Simulation summary

1. Hf$_2$ZrSe$_6$ (space group P$\bar{3}$1m, No. 162), 2D sheet, 1 layer: PBE0@PBE calculated smallest direct gap 2.999 eV
2. SnSi$_2$Ge$_3$ (space group Imm2, No. 44), (010) surface, 12.0 Å film, hydrogen-capped: DFT (LDA) calculated smallest direct gap 0.513 eV